DFT results

When a surface Ru atom (bonded to 9 Ru, and to S of the adsorbate; level with the adsorbate-free surface's top heavy atom; one of 2 alike) beside reacted HexSH (split into C6H13S (on Ru) and H (on Ru)) on pristine Ru(0001) (adsorbate coverage of 0.99 per nm²) is calculated with r²SCAN+rVV10 (remark: other products may be lower), the shortest bond length Ru-Ru is 2.59 Å, the longest bond length Ru-Ru is 2.80 Å and the bond length Ru-S (to the adsorbate) is 2.31 Å.